Computed values

Compound  Symmetry  Case  Functional  Result
BeMnS2  R3m  -  r2SCAN  density ρ 3.03 g/cm³; energy relative to competing phases 84 meV/atom; atomisation energy per atom 4.32 eV atom⁻¹
Cu2HfRuS5  P1  non-spin-polarized  r2SCAN+rVV10  density ρ 5.95 g/cm³; density of states at the Fermi level 0.433 per eV per atom
GeRuSiO6  P1  -  r2SCAN  density ρ 4.91 g/cm³; atomisation energy per atom 5.48 eV atom⁻¹; density of states at the Fermi level 0.099 per eV per atom
Li6Ni2CuN3  R-3  -  PBEsol  density ρ 3.47 g/cm³; energy relative to competing phases 25 meV/atom; density of states at the Fermi level 0.11 per eV per atom
LiBa3RuO6  R-3c  -  r2SCAN  density ρ 6.00 g/cm³; energy relative to competing phases -36 meV/atom; atomisation energy per atom 5.20 eV atom⁻¹
Ba2NiC2  P-3m1  -  r2SCAN  density ρ 5.20 g/cm³; atomisation energy per atom 4.93 eV atom⁻¹; density of states at the Fermi level 0.458 per eV per atom
Cu5ScO4  P21/c  -  r2SCAN  density ρ 5.45 g/cm³; energy relative to competing phases 68 meV/atom; atomisation energy per atom 4.77 eV atom⁻¹
ζ-Ta4C3  -  -  r2SCAN  density ρ 14.68 g/cm³; energy relative to competing phases -2 meV/atom; atomisation energy per atom 8.52 eV atom⁻¹; density of states at the Fermi level 0.20 per eV per atom
TcFeRuSi  F-43m  -  r2SCAN  density ρ 9.23 g/cm³; energy relative to competing phases 8 meV/atom; atomisation energy per atom 5.86 eV atom⁻¹; density of states at the Fermi level 0.47 per eV per atom
AgGe4As3  P-43m  -  r2SCAN  density ρ 5.22 g/cm³; energy relative to competing phases 218 meV/atom; atomisation energy per atom 3.20 eV atom⁻¹; density of states at the Fermi level 0.10 per eV per atom
Ba2Al2Se5  C2/c  -  r2SCAN+rVV10  density ρ 4.45 g/cm³; energy relative to competing phases 30 meV/atom; atomisation energy per atom 4.52 eV atom⁻¹
TcMn2B  Pnma  -  r2SCAN  density ρ 8.18 g/cm³; energy relative to competing phases 13 meV/atom; atomisation energy per atom 5.00 eV atom⁻¹; density of states at the Fermi level 0.29 per eV per atom
ScSbO4  P2/c  -  r2SCAN  density ρ 5.48 g/cm³; energy relative to competing phases -87 meV/atom; atomisation energy per atom 5.55 eV atom⁻¹
Hg3(BH4)2Te2  I212121  non-spin-polarized  r2SCAN+rVV10  density ρ 6.28 g/cm³; atomisation energy per atom 2.54 eV atom⁻¹
GeSb2Se6  P1  -  r2SCAN+rVV10  density ρ 5.03 g/cm³; energy relative to competing phases 61 meV/atom; atomisation energy per atom 3.07 eV atom⁻¹
Cu2AsF  P21  -  r2SCAN+rVV10  density ρ 6.67 g/cm³; energy relative to competing phases 40 meV/atom; atomisation energy per atom 3.78 eV atom⁻¹; density of states at the Fermi level 0.22 per eV per atom
Rh4O3  R-3m  -  r2SCAN  density ρ 9.11 g/cm³; energy relative to competing phases 169 meV/atom; atomisation energy per atom 4.80 eV atom⁻¹; density of states at the Fermi level 0.43 per eV per atom
V2AlAs3  Cm  -  r2SCAN+rVV10  density ρ 6.27 g/cm³; energy relative to competing phases 260 meV/atom; atomisation energy per atom 4.19 eV atom⁻¹; density of states at the Fermi level 0.34 per eV per atom
Mo4C  P21  -  r2SCAN  density ρ 9.56 g/cm³; energy relative to competing phases 36 meV/atom; atomisation energy per atom 6.07 eV atom⁻¹; density of states at the Fermi level 0.56 per eV per atom
PdScTe3  C2/m  -  r2SCAN+rVV10  density ρ 6.41 g/cm³; energy relative to competing phases 202 meV/atom; atomisation energy per atom 3.93 eV atom⁻¹; density of states at the Fermi level 0.09 per eV per atom
Sr3O2  P21/c  -  r2SCAN  density ρ 3.83 g/cm³; energy relative to competing phases 47 meV/atom; atomisation energy per atom 4.55 eV atom⁻¹; density of states at the Fermi level 0.16 per eV per atom
Cr3ZnB  Cmcm  -  r2SCAN  density ρ 6.83 g/cm³; energy relative to competing phases 75 meV/atom; atomisation energy per atom 3.75 eV atom⁻¹; density of states at the Fermi level 0.41 per eV per atom
TiGeMoS4  Pbcm  -  r2SCAN+rVV10  density ρ 4.52 g/cm³; energy relative to competing phases 145 meV/atom; atomisation energy per atom 4.83 eV atom⁻¹
InRuO3  R32  -  r2SCAN  density ρ 7.55 g/cm³; energy relative to competing phases 172 meV/atom; atomisation energy per atom 4.73 eV atom⁻¹
Pt3CuGe4  Pm  -  r2SCAN+rVV10  density ρ 12.23 g/cm³; energy relative to competing phases 47 meV/atom; atomisation energy per atom 5.17 eV atom⁻¹; density of states at the Fermi level 0.27 per eV per atom
AgMoPO4F2  P-1  -  r2SCAN+rVV10  density ρ 4.72 g/cm³; energy relative to competing phases 39 meV/atom; atomisation energy per atom 5.00 eV atom⁻¹; density of states at the Fermi level 0.03 per eV per atom
VSbF8  P1  -  r2SCAN+rVV10  density ρ 3.40 g/cm³; energy relative to competing phases 51 meV/atom; atomisation energy per atom 4.25 eV atom⁻¹
PbPtO3  Fd-3m  -  r2SCAN  density ρ 10.86 g/cm³; energy relative to competing phases 113 meV/atom; atomisation energy per atom 4.23 eV atom⁻¹; density of states at the Fermi level 0.50 per eV per atom
In2AlAsP2  P63mc  -  r2SCAN+rVV10  density ρ 4.46 g/cm³; energy relative to competing phases 37 meV/atom; atomisation energy per atom 3.64 eV atom⁻¹
Nd2PdPb  Pnma  -  r2SCAN  density ρ 8.80 g/cm³; density of states at the Fermi level 0.693 per eV per atom
Ni2CoMoO6  P-1  -  r2SCAN+U  density ρ 5.85 g/cm³; energy relative to competing phases 64 meV/atom
Y2Zn2O5  Pna21  -  r2SCAN  density ρ 5.43 g/cm³; energy relative to competing phases 78 meV/atom; atomisation energy per atom 5.62 eV atom⁻¹